Task: estimate the PBEsol result for PtAuZn2Ge2 (space group R3m, no. 160).
Answer: electronic density of states near the Fermi level (within about 0.2 eV) 0.348 states/eV per atom

Task: estimate the LAK result for AlGaPAs (space group Pmc21, no. 26) (+3.6% shear, axes [001] and [010]).
Answer: hole effective mass mh* harmonically averaged over directions 0.328 mₑ

Task: estimate the PBEsol result for MgCdZnO3 (space group P-3m1) (-1% biaxial strain in the (11-20) plane).
Answer: volume 10.5 Å³/atom

Task: estimate the PW91 result for a two-dimensional structure of H2MnO2 (+2% in-plane biaxial strain).
Answer: CBM depth below vacuum 1.25 eV